Computed values

WOCl4/NiAl(110) adsorption system with a bare substrate, undissociated, 1.08 molecules/nm² / vdW-DF2 (remark: partly dissociated, with a bond stretched by over 18%) / minimum W-Ni distance between adsorbate W and surface Ni: 2.65 Å